Calculated properties

crystal	symmetry	system	method	remark	formation energy [eV]	measured
Ga2 In2 Se3 Te1	P3m1	neutral In-on-Te antisite, 32-atom cell, chemical potentials of the pure elements	PBE+D3	doubtful: it includes the strain energy of another functional's geometry	1.29	-
Pt4 S1 Se3 Te4	P3m1	neutral interstitial Se, 36-atom cell, chemical potentials of the pure elements	PET-MAD-S 1.6 (machine-learned potential)	doubtful: it includes the strain energy of another functional's geometry	2.88	-
YScInN3	P3m1	neutral Li interstitial, 24-atom cell, from the pure elements	SevenNet-l3i5 (machine-learned potential)	-	2.08	-
wurtzite MgTe	-	neutral missing Te atom, supercell of 36 atoms, under magnesium-rich conditions	GGA-PBE	-	1.85	-
Mo1 S2 Se2 W1	P3m1	neutral interstitial Se, 24-atom cell, chemical potentials of the pure elements	PET-OMat-S+D3(BJ) (machine-learned potential)	-	3.19	-
Pt	Fm-3m	neutral Pt vacancy, 27-atom cell, from the pure elements	GGA-PBEsol	-	0.91	Pt (fcc, Fm-3m): vacancy formation energy = 1.51 eV (monovacancy, quenching)
NiTi	P21/m	neutral Ni vacancy, under -1.5% of biaxial strain in the (010) plane, 24-atom cell, Ti-rich	r²SCAN	doubtful: it includes the strain energy of another functional's geometry	1.39	-
2H graphite (C)	-	neutral H interstitial, 36-atom cell, chemical potentials of the pure elements	RPBE	doubtful: it includes the strain energy of another functional's geometry	1.76	-
Nb1 O5 V1	Cc	neutral Cu interstitial, 28-atom cell, chemical potentials of the pure elements	rev-vdW-DF2	doubtful: it includes the strain energy of another functional's geometry	0.69	-
H4 Li2 Pt1	I4/mmm	neutral missing Li atom, 28-atom cell, chemical potentials of the pure elements	r²SCAN	-	4.09	-
Hf3ZrC4	R-3m	neutral Hf vacancy (site 1 of 2), 32-atom cell, from the pure elements	r²SCAN	doubtful: it includes the strain energy of another functional's geometry	10.20	-
Bi1 Sb3 Se2 Te4	Cm	neutral Sb-on-Te antisite (site 1 of 4), 30-atom cell, chemical potentials of the pure elements	PET-OMat-S (machine-learned potential)	doubtful: it includes the strain energy of another functional's geometry	0.68	-
Al6 Ti1 W1	C2/m	neutral Ti-on-Al antisite (next to 8 Al, 2 Ti and 2 W), 24-atom cell, chemical potentials of the pure elements	MACE-MPA-0 (machine-learned potential)	-	0.34	-
β′-MoO₃	P2₁/c	neutral missing O atom (site 2 of 6), supercell of 32 atoms, under molybdenum-rich conditions	GGA-PBEsol	-	0.82	-
Se1 Zn1	P6₄22	neutral interstitial Se, supercell of 24 atoms, under zinc-rich conditions	GGA-PBE	doubtful	2.83	-
InGa2Al3As6	Pm	neutral As vacancy (site 5 of 6), 24-atom cell, from the pure elements	GGA-PBEsol	-	2.38	-